r2SCAN+rVV10 run on tetragonal (P42/nmc) Hf0.5Zr0.5O2 with Sc on 6.25% of the cation sites and compensating vacancies on 1.56% of the O sites, clamped to the polar phase's (111) plane at -1% biaxial strain, in its own lowest orientation, one quasi-random Hf15Zr15Sc2O63 cell finished: effective coordination number of Sc = 6.1, mean bond length at Sc sites = 2.134 Å, effective coordination number of Hf = 6.6, mean bond length at Hf sites = 2.131 Å, effective coordination number of Zr = 6.7, mean bond length at Zr sites = 2.153 Å
r2SCAN+rVV10 run on ZrO2 (polar orthorhombic Pca2₁) doped with Sc on 6.25% of the cation sublattice and charge-balanced by vacancies on 1.56% of O sites, (111) film, equibiaxial strain -2%, one SQS realization, cell contents Zr30Sc2O63 finished: effective coordination number of Sc = 6.3, mean bond length at Sc sites = 2.126 Å, effective coordination number of Zr = 6.7, mean bond length at Zr sites = 2.129 Å, effective coordination number of O = 3.4, mean bond length at O sites = 2.128 Å